{"compound": "Cu2Cr3SbSe8", "space_group": "R-3m, no. 166", "system": "collinear up-up-down state", "method": "r2SCAN meta-GGA", "magnetization M [μ_B/atom]": 0.2}
{"compound": "Fe2Co2Pd3", "space_group": "R3m, no. 160", "system": "+2.4% biaxial strain parallel to (0001)", "method": "HSE06 hybrid DFT", "magnetization M [μ_B/atom]": 1.6}
{"compound": "Pu4SeS3", "space_group": "Pm-3m", "system": "+2.4% biaxial strain in the (001) plane, other dimensions held", "method": "HSEsol", "magnetization M [μ_B/atom]": 3.0}
{"compound": "Mn2CoPt2Pd3", "space_group": "Amm2", "system": "at 20 GPa", "method": "MS-B86bl", "magnetization M [μ_B/atom]": 1.3}
{"compound": "IrNi3Co6Al2", "space_group": "P3m1, no. 156", "system": "with the lattice vectors of IrNi3Ag6Al2", "method": "GGA-PBEsol", "magnetization M [μ_B/atom]": 1.0}
{"compound": "Pu2Pt2Sn", "space_group": "P4/mbm, no. 127", "method": "HSE06 hybrid DFT", "magnetization M [μ_B/atom]": 2.1}
{"compound": "Zr3IrCo2", "space_group": "P-3m1, no. 164", "system": "with the lattice vectors of Ti3IrCo2", "method": "GGA-PBEsol", "remark": "doubtful", "magnetization M [μ_B/atom]": 0.0}
{"compound": "CoNiAl4O8", "space_group": "F-43m, no. 216", "method": "r2SCAN meta-GGA", "remark": "not the ground state", "magnetization M [μ_B/atom]": 0.4}
{"compound": "TaRuCoCu", "space_group": "Pmmm, no. 47", "method": "HISS", "magnetization M [μ_B/atom]": 0.4}
{"compound": "Ca2Cu2Cr2TeS5", "space_group": "Pm, no. 6", "method": "mBJ", "magnetization M [μ_B/atom]": 0.5}
{"compound": "HfZrVTe6", "space_group": "Cm, no. 8", "system": "FM ordering", "method": "vdW-DF-cx", "magnetization M [μ_B/atom]": 0.2}
{"compound": "NiTa2Cl12", "space_group": "P-1, no. 2", "method": "TASK", "magnetization M [μ_B/atom]": 0.1}